Computed values

rhombohedral RuPt2Al4 [#166], -1% uniaxial strain along [0001] by PET-OMAD-S (machine-learned potential) → strain-induced change in total energy 1.096 meV atom⁻¹, uniaxial tensile stress (negative in compression) -2.414 GPa
hexagonal YSH [#187], -0.8% biaxial strain in the (11-20) plane by PET-OMat-S (machine-learned potential) → strain-induced change in total energy 1.280 meV atom⁻¹, average of the two in-plane principal stresses (tension taken as positive) -1.769 GPa
ilmenite CdSnO3 [R-3], -0.75% uniaxial strain along [11-20] by PBEsol → strain-induced change in total energy 0.377 meV atom⁻¹, uniaxial tensile stress (negative in compression) -1.229 GPa
cubic MgTe [#216], +1.6% uniaxial strain along [001] by r2SCAN → strain-induced change in total energy 0.645 meV atom⁻¹, uniaxial tensile stress (negative in compression) 0.398 GPa